First-principles data

We ran r2SCAN on a single oxygen vacancy with an added NH unit near the amorphous SiO$_2$/amorphous InGaZnO$_4$ heterointerface (at a depth of 6.4 Å in amorphous InGaZnO$_4$ from interface 1) (remark: one site in one model; the passivant doesn't stay bonded at the defect; this method missed its lab check) and found that its relaxed O-H bond length, charge +6 is 0.996 angstrom, its harmonic O-H stretch frequency at charge +6 is 3065 cm-1, its anharmonic O–H stretch-mode frequency at charge state +6 is 2653 cm-1, its harmonic O-D bond-stretching wavenumber, charge state q = +6 is 2232 cm-1 and its anharmonically corrected O-D stretch wavenumber for charge state +6 is 2020 cm-1.
We ran r2SCAN on a three-N-backbonded Ga dangling bond plus OH near the interface between SiO$_2$ and the polar faces of GaN (0.6 Å into the GaN from its (0001) gallium-face interface with SiO$_2$ (interface 1)) (remark: one site in one model; the passivant also bonds to other atoms; this method missed its lab check) and found that its relaxed O-H bond length, charge 0 is 0.974 angstrom, its harmonic O-H stretch frequency at charge 0 is 3587 cm-1, its anharmonic O–H stretch-mode frequency at charge state 0 is 3370 cm-1, its harmonic O-D bond-stretching wavenumber, charge state q = 0 is 2611 cm-1 and its anharmonically corrected O-D stretch wavenumber for charge state 0 is 2496 cm-1.
When C on O's site with added H near the interface of amorphous HfO2 on amorphous InGaZnO4 (3.7 Å into the amorphous InGaZnO4 from interface 2) is calculated with r2SCAN (remark: one site in one model; the passivant doesn't stay bonded at the defect; its depth differs with its charge; this method missed its lab check), the relaxed O-H bond length, charge +7 is 1.002 angstrom, the harmonic O-H stretch frequency at charge +7 is 2990 cm-1, the anharmonic O–H stretch-mode frequency at charge state +7 is 2542 cm-1, the harmonic O-D bond-stretching wavenumber, charge state q = +7 is 2177 cm-1 and the anharmonically corrected O-D stretch wavenumber for charge state +7 is 1950 cm-1.
When a Ge dangling bond (backed by two Ge and one Si) with added OH near the interface of SiO2 on relaxed Si0.25Ge0.75(001) (within Si$_{0.25}$Ge$_{0.75}$, 0.5 Å from interface no. 2) is calculated with r2SCAN (remark: one site in one model; this method missed its lab check), the relaxed O-H bond length, charge 0 is 0.965 angstrom, the harmonic O-H stretch frequency at charge 0 is 3735 cm-1, the anharmonic O–H stretch-mode frequency at charge state 0 is 3541 cm-1, the harmonic O-D bond-stretching wavenumber, charge state q = 0 is 2719 cm-1 and the anharmonically corrected O-D stretch wavenumber for charge state 0 is 2616 cm-1.